r2SCAN+U run on CoPdZrO6 in Pca21 finished: theoretical density = 6.45 g/cm^3, formation energy ΔEcp relative to the most competing phases = 93 meV/atom
r2SCAN run on Li3O in P-3m1 finished: theoretical density = 1.31 g/cm^3, formation energy ΔEcp relative to the most competing phases = 15 meV/atom, cohesive energy of the solid = 3.36 eV atom⁻¹, DOS(EF) = 0.12 per eV per atom
r2SCAN run on VWN3 in Pca2_1 finished: theoretical density = 9.55 g/cm^3, cohesive energy of the solid = 6.13 eV atom⁻¹
r2SCAN run on PrZn3WN5 in P1 finished: theoretical density = 7.07 g/cm^3, formation energy ΔEcp relative to the most competing phases = 52 meV/atom